First-principles data

We ran r2SCAN on the (100) surface of A15 W3Si [Pm-3n] and found that its γ_surf is 2.90 J m-2.
We ran r2SCAN on the (311) surface plane of FeSi₂₆C₂₇ [F4̄3m] and found that its γ_surf is 3.68 J m-2.
We ran r2SCAN on the (112) surface plane of ZnBeSi₂N₄ [I4̄] (remark: may be polar) and found that its γ_surf is 3.01 J m-2.
When the (100) surface plane of YGG (Y₃Ga₅O₁₂) is calculated with r2SCAN (remark: may be polar), the γ_surf is 2.07 J m-2.
We ran r2SCAN on the (40-1) surface of Li2ZnF4 [C2/m] and found that its γ_surf is 0.41 J m-2.
When the (112̄2) surface plane of Cu₃As (copper arsenide) [P6₃/mmc] is calculated with r2SCAN, the γ_surf is 0.81 J m-2.
When the (011̄1) surface plane of TiNi₁₅Si₂₄ (titanium nickel silicide) [P3m1] (spin polarization neglected) is calculated with r2SCAN, the γ_surf is 1.64 J m-2.
We ran r2SCAN+U on the (011) surface plane of CaV₃O₈ (calcium vanadium oxide) [P2₁/m] and found that its γ_surf is 0.57 J m-2.